Calculated properties

According to HSE06 hybrid DFT, Cu2O in #224 has a calculated energy band gap of 2.10 eV. Experiment gives it a band gap of 2.2 eV (direct).

According to GW (G₀W₀@PBE), ScSb3Se2Te4 in #6 has a calculated energy band gap of 0.86 eV.